Task: estimate the PBE0-D3(BJ)//ωB97X-D3(BJ) result for dissociative ionization of gaseous MoHF<sub>3</sub> into MoHF<sub>2</sub> + F⁺ + 2 e⁻ by electron impact (remark: not checked against measurements).
Answer: thermochemical onset at 0 K 22.53 eV

Task: estimate the r²SCAN-D4//ωB97X-D3(BJ) result for the gas-phase dissociative ionization e⁻ + Re(OH)2 → Re(OH) + OH⁺ + 2 e⁻ (remark: not checked against measurements; a ground state's spin is unsure).
Answer: thermochemical onset at 0 K 17.64 eV

Task: estimate the B2GP-PLYP-D3(BJ)//ωB97X-D3(BJ) result for dissociative electron attachment to gas-phase RhCl2(OH) forming OH⁻ and RhCl2 (remark: not checked against measurements; a ground state's spin is unsure).
Answer: thermochemical onset at 0 K 0.66 eV

Task: estimate the PBE0-D3(BJ)//ωB97X-D3(BJ) result for the gas-phase ion-pair formation e⁻ + Ga(allyl)Me2 → GaMe2⁺ + allyl⁻ + e⁻ (remark: not checked against measurements).
Answer: thermochemical onset at 0 K 7.95 eV

Task: estimate the PBE0-D3(BJ)//ωB97X-D3(BJ) result for the gas-phase dissociative electron attachment e⁻ + disilazane → NSi2H6 + H⁻ (remark: not checked against measurements).
Answer: thermochemical onset at 0 K 3.93 eV

Task: estimate the r²SCAN-D4//ωB97X-D3(BJ) result for the ClO<sub>2</sub> + O⁻ channel of DEA to gaseous ClO<sub>3</sub> (remark: not checked against measurements).
Answer: thermochemical onset at 0 K 0.36 eV

Task: estimate the ωB97M-V//ωB97X-D3(BJ) result for the gas-phase dissociative electron attachment e⁻ + WOCl4(NHMe2) → WOCl4⁻ + HNMe2 (remark: not checked against measurements).
Answer: thermochemical onset at 0 K -2.76 eV

Task: estimate the PBE0-D3(BJ)//ωB97X-D3(BJ) result for the gas-phase dissociative ionization e⁻ + RuCpH → RuH⁺ + Cp + 2 e⁻ (remark: not checked against measurements; a ground state's spin is unsure).
Answer: thermochemical onset at 0 K 11.87 eV

Task: estimate the ωB97M-V//ωB97X-D3(BJ) result for the gas-phase electron-impact dissociative ionization e + SeO<sub>2</sub>Br → SeOBr⁺ + O + 2e (remark: not checked against measurements).
Answer: thermochemical onset at 0 K 11.76 eV

Q: What does PBE0-D3(BJ)//ωB97X-D3(BJ) give for the gas-phase dissociative ionization e⁻ + WF5(SMe) → WF5⁺ + SMe + 2 e⁻ (remark: not checked against measurements)?
A: The thermochemical onset at 0 K is 11.34 eV.

Q: What does B2GP-PLYP-D3(BJ)//ωB97X-D3(BJ) give for the gas-phase ion-pair formation e⁻ + GeH3(SiMe3) → GeH2(SiMe3)⁺ + H⁻ + e⁻ (remark: not checked against measurements)?
A: The thermochemical onset at 0 K is 9.72 eV.

Task: estimate the r²SCAN-D4//ωB97X-D3(BJ) result for dissociative electron ionization of gaseous Rh(SiH<sub>3</sub>)(CO) to CO, rearranged Rh(SiH<sub>3</sub>)⁺ and 2e⁻ (remark: not checked against measurements).
Answer: thermochemical onset at 0 K 9.85 eV

Q: What does CCSD(T)//ωB97X-D3(BJ) give for the gas-phase DEA channel MgH(OH) + e⁻ → MgH⁻ + OH (remark: not checked against measurements)?
A: The thermochemical onset at 0 K is 3.96 eV.

Q: What does B2GP-PLYP-D3(BJ)//ωB97X-D3(BJ) give for the gas-phase ion-pair formation e⁻ + WOCl4(SMe2) → WOCl4⁻ + Me2S⁺ + e⁻ (remark: not checked against measurements)?
A: The thermochemical onset at 0 K is 5.89 eV.

Q: What does r²SCAN-D4//ωB97X-D3(BJ) give for the gas-phase dissociative electron attachment e⁻ + SiEtF2 → SiF2⁻ + C2H5 (remark: not checked against measurements)?
A: The thermochemical onset at 0 K is 1.24 eV.

Task: estimate the B2GP-PLYP-D3(BJ)//ωB97X-D3(BJ) result for the gas-phase dissociative electron attachment e⁻ + SnMe3(OCH2CF3) → SnMe3⁻ + OCH2CF3 (remark: not checked against measurements).
Answer: thermochemical onset at 0 K 2.24 eV

Task: estimate the PBE0-D3(BJ)//ωB97X-D3(BJ) result for dissociative ionization of gaseous ZrCl<sub>2</sub>Br into ZrCl<sub>2</sub> + Br⁺ + 2 e⁻ by electron impact (remark: not checked against measurements).
Answer: thermochemical onset at 0 K 16.31 eV

Q: What does ωB97M-V//ωB97X-D3(BJ) give for the gas-phase dissociative electron attachment e⁻ + GaH2(SiMe3) → GaH2⁻ + SiMe3 (remark: not checked against measurements)?
A: The thermochemical onset at 0 K is 1.80 eV.

Q: What does ωB97M-V//ωB97X-D3(BJ) give for the gas-phase dissociative ionization e⁻ + Zr(tBu)Cl3 → ZrCl3 + tBu⁺ + 2 e⁻ (remark: not checked against measurements)?
A: The thermochemical onset at 0 K is 9.22 eV.

Q: What does PBE0-D3(BJ)//ωB97X-D3(BJ) give for the gas-phase DEA channel Fe(C<sub>2</sub>H<sub>4</sub>)(CO)<sub>4</sub> + e⁻ → Fe(CO)<sub>4</sub>⁻ + C<sub>2</sub>H<sub>4</sub> (remark: not checked against measurements; the double hybrid and the other functionals disagree)?
A: The thermochemical onset at 0 K is -1.04 eV.

Task: estimate the B2GP-PLYP-D3(BJ)//ωB97X-D3(BJ) result for the gas-phase dissociative electron attachment e⁻ + MnCpF → MnF + Cp⁻ (remark: not checked against measurements).
Answer: thermochemical onset at 0 K 1.46 eV

Task: estimate the PBE0-D3(BJ)//ωB97X-D3(BJ) result for the gas-phase ion-pair formation e⁻ + ZnMeEt → ZnEt⁺ + CH3⁻ + e⁻ (remark: not checked against measurements).
Answer: thermochemical onset at 0 K 10.03 eV

Q: What does ωB97M-V//ωB97X-D3(BJ) give for the gas-phase dissociative electron attachment e⁻ + V(O)H → VO⁻ + H (remark: not checked against measurements)?
A: The thermochemical onset at 0 K is 1.46 eV.

Q: What does PBE0-D3(BJ)//ωB97X-D3(BJ) give for the gas-phase dissociative ionization e⁻ + CoCp → Co⁺ + Cp + 2 e⁻ (remark: not checked against measurements)?
A: The thermochemical onset at 0 K is 10.45 eV.

Task: estimate the ωB97M-V//ωB97X-D3(BJ) result for the reaction GeCl<sub>3</sub>(NH<sub>2</sub>)(g) + e⁻ → GeCl<sub>3</sub>(g) + NH<sub>2</sub>⁺(g) + 2e⁻ (remark: not checked against measurements).
Answer: thermochemical onset at 0 K 14.64 eV

Task: estimate the B2GP-PLYP-D3(BJ)//ωB97X-D3(BJ) result for non-resonant production of the fragment ion pair Ir⁺ + OAc⁻ by electron impact on gaseous Ir(OAc) (remark: not checked against measurements; a ground state's spin is unsure).
Answer: thermochemical onset at 0 K 8.71 eV

Q: What does r²SCAN-D4//ωB97X-D3(BJ) give for the gas-phase dissociative electron attachment e⁻ + Zr(NMe2)(OH)3 → Zr(NMe2)(OH)2⁻ + OH (remark: not checked against measurements)?
A: The thermochemical onset at 0 K is 5.05 eV.

Task: estimate the ωB97M-V//ωB97X-D3(BJ) result for the F-loss channel forming BiF⁻ in DEA to gaseous BiF<sub>2</sub> (remark: not checked against measurements).
Answer: thermochemical onset at 0 K 2.34 eV

Q: What does B2GP-PLYP-D3(BJ)//ωB97X-D3(BJ) give for the gas-phase dissociative electron attachment e⁻ + Te(OH)(OiPr) → Te(OiPr) + OH⁻ (remark: not checked against measurements)?
A: The thermochemical onset at 0 K is 1.07 eV.

Task: estimate the B2GP-PLYP-D3(BJ)//ωB97X-D3(BJ) result for the gas-phase dissociative ionization e⁻ + GeCl3(NHtBu) → GeCl3⁺ + NHtBu + 2 e⁻ (remark: not checked against measurements).
Answer: thermochemical onset at 0 K 11.92 eV

Q: What does ωB97M-V//ωB97X-D3(BJ) give for the gas-phase dissociative electron attachment e⁻ + GaMe(iBu) → GaMe + iBu⁻ (remark: not checked against measurements)?
A: The thermochemical onset at 0 K is 1.17 eV.

Task: estimate the ωB97M-V//ωB97X-D3(BJ) result for the electron-induced heterolytic cleavage MoH<sub>2</sub>F<sub>2</sub> → MoHF<sub>2</sub>⁺ + H⁻ in the gas phase (remark: not checked against measurements; a ground state's spin is unsure).
Answer: thermochemical onset at 0 K 10.85 eV